Simulation summary

Compound; Space group; Case; Theory; Result
Ag2CrO2; -; (10-10) film, about 10 Å thick, with Cu for the outermost Ag; PBEsol; "density of states N(E) averaged over approximately E_F ± 0.2 eV 0.350 states/eV per atom; electron spin polarization in an energy window around E_F 69.94 %; max. atomic spin moment m_s 2.361 μ_B"
SbSe; C2/m; two-dimensional crystal, 1 layer; rev-vdW-DF2; density of states N(E) averaged over approximately E_F ± 0.2 eV 0.022 states/eV per atom
(0001) Co2NiTa surface; R-3m; 18.5 Å film; PBEsol; "density of states N(E) averaged over approximately E_F ± 0.2 eV 0.864 states/eV per atom; electron spin polarization in an energy window around E_F -37.08 %; max. atomic spin moment m_s 0.844 μ_B"
Au5Cu4Ge; P4/mmm; -; SOGGA; density of states N(E) averaged over approximately E_F ± 0.2 eV 0.292 states/eV per atom